Task: estimate the r2SCAN+rVV10 result for H-terminated 4H-SiC(000$\bar{1}$) (one H per top C atom) after adsorption of 12.2 H per nm² (0.98 nm² surface cell) (remark: a rebuilt layer, which a real surface needn't reach; from a provisional projection; on the hexagonally stacked one of this polytype's two terraces).
Answer: average C-Si back-bond ICOHP before surface modification (bonds that stay intact, surface C that receives 1 added H) -7.24 eV and final-state average ICOHP of the unbroken back bonds to Si of surface C atoms having 1 added H neighbours -7.34 eV

Q: What does r2SCAN+rVV10 give for C54-TiSi$_{2}$(001), restructured from the clean surface, after adsorbing 11.5 Br per nm² (1.57 nm² surface cell) (remark: a rebuilt layer, which a real surface needn't reach; from a provisional projection)?
A: The mean Ti–Si back-bond ICOHP on the unmodified surface (bonds that stay intact, surface Ti later lifted and bonded to 5 added Br) is -2.27 eV and the average ICOHP of the intact Ti–Si back bonds after modification for a lifted surface Ti atom bonded to 5 added Br is -2.58 eV.